cubic cobalt in #225, interstitial N paired with interstitial O, supercell: 108 sites, separation: 2.54 Å, shared host neighbors: 2, Co neighbors: 6 for N, 6 for O by DFT (r2SCAN) -> N magnetic moment 0.01 μ_B, O magnetic moment 0.20 μ_B